We ran PET-OMat-S (machine-learned potential) on InGaAlN₃ in #156 and found that its frequency of the lowest Γ-point optical mode (negative values denote imaginary frequencies) is 112.4 cm^-1.
When LaY₂ScO₆ in #146 (-1% uniaxial strain along [11-20]) is calculated with PBE, the calculated band gap is 4.36 eV.
When SiGe in I-4m2 is calculated with revTPSS, the density of states N(E) averaged over approximately EF ± 0.2 eV is 0.360 states/eV per atom.
We ran PBEsol on ScAgS₂ in #160 (+3% shear strain between [0001] and [11-20]) and found that its average nearest-neighbor distance is 2.480 angstrom, its minimum first-shell distance around Sc is 2.525 angstrom and its largest Sc–ligand distance in the first coordination shell is 2.620 angstrom.
When LaBiAl₂O₆ in #155 is calculated with PBE, the hole effective mass mh* harmonically averaged over directions is 1.849 m0.
We ran r2SCAN on WTeMo₂O₁₂ in #75 (-0.75% biaxial strain in the (100) plane) and found that its calculated smallest valence-to-conduction band gap at the same k-point is 1.060 eV.
We ran LDA on Sn₂Ge₂SeSTe₂ in #6 (+1.5% biaxial strain in the (001) plane) (remark: doubtful: the gap is so narrow that the bands may be crossed or inverted) and found that its calculated band gap is 0.14 eV.
When 1T-HfS₂ (-3% biaxial strain in the (0001) plane) is calculated with PBE+D3(BJ), the electron effective mass is 0.42 m0.
We ran PBE0@PBE on K₂WO₄ in #12 (+1.6% biaxial strain in the (001) plane) and found that its calculated smallest valence-to-conduction band gap at the same k-point is 7.124 eV.
We ran r2SCAN on MnZnOTe in #156 (+2% biaxial strain in the (0001) plane) and found that its total magnetic moment per atom is 1.25 Bohr magnetons per atom.
We ran LDA on SbNbS₄ in #187 and found that its frequency of the lowest Γ-point optical mode (negative values denote imaginary frequencies) is 28.79 cm^-1.
When Al₇P₆As in #8 is calculated with PBEsol, the mean bond length between the Al site and its 4 nearest neighbours is 2.381 angstrom.